Computed values

DFT-r2SCAN gives the (101) surface of Y2BiO2 (I4/mmm) (7.4 Å film) a surface energy γ of 1.02 J m⁻².
PBE+D4 predicts that rhombohedral GaBNP (11-20) (#160) (t_film = 8.0 Å) (remark: doubtful: it includes the strain energy of another functional's geometry) has a surface energy γ of 1.65 J m⁻².
DFT-PBE gives orthorhombic NiPtGeSi (100) (#31) (t_film = 7.1 Å) a surface energy γ of 1.40 J m⁻².
SevenNet-0 (machine-learned potential) gives 6R-calcium digermanide (11-20) (#166) (t_film = 6.0 Å) a surface energy γ of 0.51 J m⁻².
PET-MAD-S 1.6+D3(BJ) (machine-learned potential) gives the (001) surface of B20 RuGe (P213) (9.6 Å film) a surface energy γ of 2.27 J m⁻².
DFT-PBEsol gives the (001) surface of monoclinic RhSi (rhodium silicide) (#14) (t_film = 5.1 Å) (remark: doubtful: it includes the strain energy of another functional's geometry) a surface energy γ of 1.67 J m⁻².
MACE-MPA-0 (machine-learned potential) predicts that the (001) surface of Co2GeSi (P21) (4.5 Å film) has a surface energy γ of 1.66 J m⁻².
DFT-PBEsol gives hexagonal NiPdSi (10-10) (#189) (t_film = 21.1 Å) a surface energy γ of 2.05 J m⁻².
DFT-PBE predicts that hexagonal molybdenum phosphide (11-20) (t_film = 8.1 Å) has a surface energy γ of 2.40 J m⁻².
DFT-PBE gives the (010) surface of TiWAl6 (C2/m) (9.5 Å film) a surface energy γ of 1.81 J m⁻².
DFT-PBEsol predicts that the (001) surface of MnNbSi2 (P21) (9.5 Å film) has a surface energy γ of 2.29 J m⁻².
r2SCAN+D3(BJ)-ATM predicts that orthorhombic Sc2YN3 (001) (#63) (t_film = 9.3 Å) has a surface energy γ of 1.32 J m⁻².
DFT-PBE predicts that cubic NiPtSi (110) (#216) (t_film = 5.9 Å) has a surface energy γ of 1.40 J m⁻².
MACE-MPA-0 (machine-learned potential) predicts that the (100) surface of Si5CGe4 (Imm2) (5.6 Å film) has a surface energy γ of 0.81 J m⁻².
DFT-PBEsol predicts that orthorhombic NiPt2Co (110) (#47) (t_film = 8.7 Å) (remark: doubtful: it includes the strain energy of another functional's geometry) has a surface energy γ of 2.05 J m⁻².
DFT-r2SCAN predicts that the (100) surface of Li2CaSiO4 (I-42m) (10.1 Å film) has a surface energy γ of 1.16 J m⁻².